Computed values

With r²SCAN with HSE06 band edges, we obtain for Mg on Al's site in Y4Al2O9 (space group P21/c) (site 4e at 0.35 0.68 0.89, in the growth that favours it most) a formation energy with Fermi level in mid gap of 0.44 eV.
With r²SCAN+rVV10 with HSE06 band edges, we obtain for F substituting for Se in Ba<sub>2</sub>SiSe<sub>4</sub> (space group P2<sub>1</sub>/m) (Wyckoff 4f, x = 0.01, y = 0.51, z = 0.28, most favourable chemical potentials for this defect) a formation energy with Fermi level at valence band top (charge +1) of -0.75 eV and a formation energy with Fermi level at valence band top (charge -1) of 3.62 eV.
With r²SCAN with HSE06 band edges, we obtain for W substituting for Ta in double perovskite Sr<sub>2</sub>NdTaO<sub>6</sub> (remark: further charges may be stable) a unpaired electrons (charge +1) of 0.00, a unpaired electrons (charge 0) of 1, a unpaired electrons (charge -1) of 2 and a unpaired electrons (charge -2) of 3.
With r2SCAN, we obtain for a (110)-oriented Sc<sub>2</sub>AuGa<sub>2</sub> surface (space group P4/mbm) (terminated by half a plane of Au, with Sc beneath) a tensile surface stress averaged over directions of 1.3 N/m.
With r2SCAN, we obtain for a neutral Ni vacancy in Ni<sub>3</sub>Sn<sub>4</sub> (space group C2/m) (Wyckoff 4i, x = 0.22, y = 0, z = 0.34, nickel-rich growth) a unrelaxed formation energy of 0.82 eV and a change of net moment of 0.0 μB.
Calculations on a Sc antisite on the As site in NH<sub>4</sub>ScAs<sub>2</sub>O<sub>7</sub> (space group P2<sub>1</sub>/c) (defect on 4e at 0.44, 0.63, 0.69, at the chemical potentials of the phases the host would decompose to) with r²SCAN with HSE06 band edges (remark: further charges may be stable; The perfect crystal gains by a distortion that a defect or a carrier set off in another calculation, so it is probably unstable at 0 K, and these numbers are for the undistorted form; From another starting structure this defect rearranged the whole cell, so a lower form exists, its energies are upper limits, and its levels may be wrong) yield a formation energy with Fermi level in mid gap of 3.93 eV.
With r²SCAN with HSE06 band edges, we obtain for Cl substituting for O in rhombohedral alite (tricalcium silicate) (3a site, fractional coordinates 0, 0, 0.83, growth limit where the defect forms most readily) (remark: further charges may be stable; The perfect crystal gains by a distortion that a defect or a carrier set off in another calculation, so it is probably unstable at 0 K, and these numbers are for the undistorted form) a formation energy with Fermi level in mid gap of 0.45 eV.
Calculations on Li substituting for Hg in CuHg<sub>2</sub>GaS<sub>4</sub> (space group I-4) (2c position, (x, y, z) = (0, 0.5, 0.25)) with HSE06 yield a transition level above valence band (0/-1) of 0.02 eV and a transition level below conduction band (0/-1) of 0.95 eV.
With r2SCAN, we obtain for the N-H pair (N<sub>O</sub>–H<sub>i</sub>) in rutile germania (space group P4<sub>2</sub>/mnm) (remark: N_O–H_i(+4) may not be converged) a transition level above valence band (+4/+1) of -0.90 eV.
Calculations on a (100)-oriented CoGa<sub>4</sub> surface (space group Im-3m) (terminated by half a plane of Ga, with Co beneath) with r2SCAN yield a tensile surface stress averaged over directions of -1.2 N/m.
With r2SCAN, we obtain for a (110)-oriented antiperovskite Co<sub>3</sub>ZnC surface (terminated by half a plane of Co, with CoZnC beneath) a moment within spheres of topmost atoms (Co) of 1.57 μB.
Calculations on B on Si's site next to interstitial Na in alpha-quartz SiO2 (space group P3221) with HSE06 yield a transition level above valence band (+1/0) of 1.04 eV and a transition level below conduction band (+1/0) of 6.75 eV.
With r2SCAN, we obtain for a (100)-oriented CeCoAl surface (space group C2/m) (Al-terminated, with Ce beneath) a work function of 3.7 eV.
Calculations on a (110)-oriented calcium pyroniobate surface (space group Cmc2<sub>1</sub>) (CaO-terminated, with O beneath) with r2SCAN yield a surface energy of 1.1 J/m².
With HSE06, we obtain for a (401)-oriented FeNF<sub>2</sub> surface (space group C2/m) (F-terminated, with Fe beneath, from the bulk band edges) an ionization energy of 6.8 eV.
With r²SCAN with HSE06 band edges, we obtain for N on O's site in Al4CO4 (space group Cmc21) (site 4a at 0 0.2 0.84) a unpaired electrons (charge +1) of 0.00, a unpaired electrons (charge 0) of 1 and a unpaired electrons (charge -1) of 0.00.